Simulation summary

We ran SevenNet-l3i5 (machine-learned potential) on In4Ga3N6Sb [R3m] and found that its formation energy is 0.02 eV/atom.
When Cd3Zn2S3Te2 [I-4m2] is calculated with PBEsol, the formation energy is -0.51 eV/atom.
We ran r2SCAN on zirconium titanium boride (ZrTi3B2) [P1] (P1-ordered, unlike-pair fraction 46%) and found that its formation energy is -0.51 eV/atom.
When Ge4SiC [P3m1] is calculated with GAM, the formation energy is 0.56 eV/atom.
When tin titanium telluride (Sn2TiTe6) [C2/m] is calculated with TM (remark: doubtful: it includes the strain energy of another functional's geometry), the formation energy is -0.33 eV/atom.
We ran HSE06+D3(BJ) on zirconium tantalum selenide (ZrTaSe4) [P-3m1] (remark: doubtful: it includes the strain energy of another functional's geometry) and found that its formation energy is -1.17 eV/atom.
When scandium lithium silver sulfide (Sc2LiAgS4) [Ima2] is calculated with MACE-MPA-0+D3(BJ) (machine-learned potential), the formation energy is -1.59 eV/atom.
We ran HSE06 on strontium yttrium telluride (SrY2Te4) [P2/m] and found that its formation energy is -1.76 eV/atom.